amorphous SiO2 with 4.1×10¹⁴ OH/cm², reaction O-[C3H9Si]* + Ru(EtCp)(dmpd) → O-Ru(EtCp)* + [C3H9Si]dmpd (Ru(EtCp)(dmpd) = (2,4-dimethylpentadienyl)(ethylcyclopentadienyl)ruthenium) at a full inhibitor layer of (dimethylamino)trimethylsilane (bound by SiMe3(NMe2) + H* → SiC3H9* + C2H7N; 2.8 per nm²), 1.45 nm² cell; optB88-vdW//r2SCAN+rVV10 (remark: not checked against measurements; from a constrained structure, not a true saddle; one patch of a glass that a learned potential made; the slab has a lower form); apparent activation energy relative to the separated reactants: 3.17 eV; activation energy from the adsorbed state: 3.95 eV